Calculated properties

Fe3InPt4 (Pmmm), keeping the Fe3Pt4Al lattice by r²SCAN → electronic density of states near the Fermi level (within about 0.2 eV) 0.525 states/eV per atom, electron spin polarization in an energy window around EF -58.63 %, largest local magnetic moment (spin contribution) 3.284 μB, atomic orbital magnetic moment (most magnetic element) 0.061 μB
AgAsAuMnTe4 (I-4) by BEEF-vdW → electronic density of states near the Fermi level (within about 0.2 eV) 0.304 states/eV per atom, electron spin polarization in an energy window around EF 72.22 %, largest local magnetic moment (spin contribution) 3.988 μB
CMgSn3 (Pm-3m) by r²SCAN → electronic density of states near the Fermi level (within about 0.2 eV) 0.578 states/eV per atom
Co5Pd3 (R3m), spins ferromagnetic by r²SCAN → electronic density of states near the Fermi level (within about 0.2 eV) 0.842 states/eV per atom, electron spin polarization in an energy window around EF -66.77 %, largest local magnetic moment (spin contribution) 2.159 μB
Ba2AgNiSb2 (P-6m2) by r²SCAN → electronic density of states near the Fermi level (within about 0.2 eV) 0.537 states/eV per atom, electron spin polarization in an energy window around EF -49.17 %, polycrystalline shear modulus in the Voigt-Reuss-Hill approximation 24.21 GPa, VRH Young's modulus 62.33 GPa, C11 88.82 GPa, C12 43.60 GPa
CoGe4Ni2Pd (Pm) by PBEsol → electronic density of states near the Fermi level (within about 0.2 eV) 0.330 states/eV per atom
MoSi4Ti3 (Pmmm), -3% biaxial strain parallel to (001) by r²SCAN → electronic density of states near the Fermi level (within about 0.2 eV) 0.536 states/eV per atom, strain energy Es 14.75 meV atom⁻¹, half-trace of the in-plane stress tensor (compression negative) -5.280 GPa
Nb2AlN (P63/mmc) by r²SCAN → electronic density of states near the Fermi level (within about 0.2 eV) 0.264 states/eV per atom
CSe2 (P63/mmc) by LDA (remark: doubtful: it relaxed to a cell whose proportions differ from the given one's by over 8%) → electronic density of states near the Fermi level (within about 0.2 eV) 0.598 states/eV per atom, relative total energy (Cmce phase taken as zero) 624.2 meV atom⁻¹
SnCN2 (P63/mmc) by vdW-DF3-opt1 → electronic density of states near the Fermi level (within about 0.2 eV) 0.056 states/eV per atom
InNV2 (P63/mmc), keeping the Ti2InN lattice by HSE06 → electronic density of states near the Fermi level (within about 0.2 eV) 0.607 states/eV per atom
AuCoIn6NiPd (Pm), +3% biaxial strain parallel to (001) by PBEsol → electronic density of states near the Fermi level (within about 0.2 eV) 0.356 states/eV per atom, half-trace of the in-plane stress tensor (compression negative) 4.792 GPa